Calculated properties

We ran r²SCAN+rVV10 on the polar Pca2₁ phase of ZrO₂ with 6.25 cat.% Nd and compensating vacancies on 1.56% of O sites (no applied stress, one SQS realization with cell contents Zr₃₀Nd₂O₆₃) and found that its mean Nd charge state from Bader partitioning, positive for electron loss is 2.20 e, its mean Zr charge state from Bader partitioning, positive for electron loss is 2.68 e and its mean O charge state from Bader partitioning, positive for electron loss is -1.35 e.